Computed values

An O atom (bonded to 2 In, 1 Ga and 1 Zn; 3.59 Å from the defect) at an O vacancy holding one H (charge +1; as H on metal; the missing O was bonded to 2 In and 1 Zn; nearest metals In at 2.1 Å, In at 2.1 Å, Zn at 2.3 Å, Ga at 2.9 Å and Zn at 3.1 Å) in InGaZnO₄ (amorphous) was studied in HSE06 on r2SCAN geometries (remark: such values missed their lab check; a learned potential made the glass; the structure isn't a minimum in HSE06), where its quadrupole coupling C_Q of ¹⁷O equals -3.05 MHz.